Calculated properties

With PBEsol, we obtain for the (010) surface of Rb2AgCl7 (space group C2/m) (10.3 Å film) a computed lowest direct bandgap of 0.792 eV. With HSE06, we obtain for CsSrCl3 (space group P4/mbm) a V/N of 36.0 Å^3/atom. With HSE06, we obtain for Ba3EuH4Cl4 (space group I4mm, #107) a computed band-gap energy of 2.77 eV. With AM05, we obtain for In substituting for Zn in SrZn2P2 (space group P-3m1) (1 in 12) (remark: doubtful: it includes the strain energy of another functional's geometry) a ΔE_sub of 1.03 eV. Calculations on the (100) surface of VRh2 (space group Pnma) (10.3 Å film) with HSE06 yield a work function φ of 4.36 eV. With PBEsol, we obtain for Ta7GeCo4 (space group Cm, #8) (middle pair) a defect–defect interaction energy (negative if attractive) of -0.218 eV. With LDA, we obtain for Zn replacing Al in CaAu2Al (space group Pnma, #62) (site fraction 1/8) a near-Fermi-level density of states (DOS, window half-width ≈ 0.4 eV) of 0.352 states/eV per atom. With BLYP, we obtain for a neutral vacant Sc site in SrSc2O4 (space group Cmcm, #63) (42-atom supercell) a total spin moment per cell of 2.997 μB and a largest local magnetic moment (spin contribution) of 0.584 μB. With r²SCAN+D3(BJ)+SOC, we obtain for HfIr2In (space group I4/mmm, #139) (remark: doubtful: it includes the strain energy of another functional's geometry) a ΔH_f of -0.75 eV per atom. With SG4, we obtain for a neutral vacant La site in LaScSn6 (space group P4/mmm, #123) (32-atom supercell) a near-Fermi-level density of states (DOS, window half-width ≈ 0.4 eV) of 0.538 states/eV per atom. With r²SCAN, we obtain for the (100) surface of Li2SrGeS4 (space group I-42m) (13.0 Å film) a VBM depth below vacuum of 6.72 eV. Calculations on Sc7Hf2 (space group P-31m) with PBEsol yield a near-Fermi-level density of states (DOS, window half-width ≈ 0.4 eV) of 1.535 states/eV per atom, a VRH shear modulus G of 29.28 GPa, a modulus of elasticity (Hill average) of 76.11 GPa, a C11 of 112.8 GPa, a C12 of 43.80 GPa and a C13 of 35.75 GPa. With r²SCAN, we obtain for a (010)-oriented ordered Cd0.2Hg0.8Se0.2Te0.8 surface (space group Imm2, #44) (9.1 Å slab) a VBM depth below vacuum of 5.25 eV. Calculations on Co7Cu (space group R-3m) with PBEsol+DMFT yield a maximum long-time d-shell magnetic moment in the paramagnetic phase of 0.826 μB and a largest instantaneous d-shell magnetic moment of 1.624 μB. With PBEsol, we obtain for a neutral vacant Cl site (site 1 of 2) in Na2SrSnCl6 (space group R3, #146) (30-site supercell, all Δμ = 0 relative to the elemental phases) a ΔE_f of 3.68 eV. Calculations on a (110)-oriented Fe2HfF8 surface (space group I-42m, #121) (3.5 Å slab) with HISS (remark: doubtful: the run may have ended in a false, metastable or unconverged electronic or spin state) yield an E_vac − E_CBM of 4.21 eV. With PBEsol, we obtain for a (11-20)-oriented MgV4GaC2 surface (space group P-6m2, #187) (5.8 Å slab) a work function φ of 3.67 eV. With r²SCAN, we obtain for P replacing Si (site 7 of 9) in ordered Ge0.4375Si0.5625 (space group Cm, #8) (P doping level: 11.1%) a unit-cell parameter a of 12.88 Å, a cell length b of 3.940 Å, a lattice parameter c of 13.47 Å, an average bond length at the dopant site (4 nearest neighbors) of 2.375 Å and a ΔV_atom/V_atom of -0.730 %. With optPBE-vdW, we obtain for a (0001)-oriented MgCoO3 surface (space group R-3, #148) (13.5 Å slab) a work function φ of 7.10 eV. With EV93, we obtain for TaWCo4 (space group P-3m1) a computed band-gap energy of 0.00 eV. With r²SCAN+SOC, we obtain for In3Te (space group P4/mmm, #123) a Fermi velocity averaged over the Fermi surface of 9.329 10⁵ m/s. Calculations on a (110)-oriented ScAg4 surface (space group I4/m, #87) (4.6 Å slab) with PBEsol yield a surface energy per unit area of 1.36 J/m^2. Calculations on Ag8Cu (space group P-1, #2) with PBEsol yield a V/N of 16.1 Å^3/atom. With MACE-MPA-0 (machine-learned potential), we obtain for Sr replacing La (3-fold site) in La5Pt2Sn (space group Fmmm, #69) (site fraction 1/20) a ΔE_sub of 0.29 eV. Calculations on NaLiTa2S4 (space group P-3m1) with HSE06 yield a computed lowest direct bandgap of 2.029 eV. Calculations on neutral interstitial Se in ordered ZnS0.5Se0.25Te0.25 (space group P3m1, #156) (32-atom supercell) with HSE06 yield a computed largest energy gap near the Fermi level of 1.623 eV and a computed gap between the highest occupied and lowest unoccupied levels of 1.623 eV. With r²SCAN, we obtain for a neutral vacant O site (site 2 of 4) in TiRu3O8 (space group P2/m, #10) (48-atom supercell) a mean outward relaxation of the nearest neighbours around the defect of 0.255 Å and a maximum displacement of a host atom from its unrelaxed position of 0.313 Å. Calculations on a (010)-oriented PbCd3S4 surface (space group Cm, #8) (8.4 Å slab) with PBEsol yield a VBM depth below vacuum of 5.33 eV. Calculations on CuNiAl3 (space group Cmcm) with MACE-MPA-0 (machine-learned potential) yield a maximum zone-centre phonon frequency ω_max of the modelled cell of 334.8 1/cm. Calculations on a (10-11)-oriented SrMg2P2O8 surface (space group P-3, #147) (11.8 Å slab) with HSE06 yield a surface energy per unit area of 0.50 J/m^2. With PET-MAD-S 1.6 (machine-learned potential), we obtain for ScHfN (space group P3m1, #156) a ΔH_f of -1.39 eV per atom. Calculations on Li2ZnSiS2Te2 (space group C2) with PBEsol yield a mean separation ⟨d⟩ between sulfur and its 4 closest neighbors of 2.328 Å.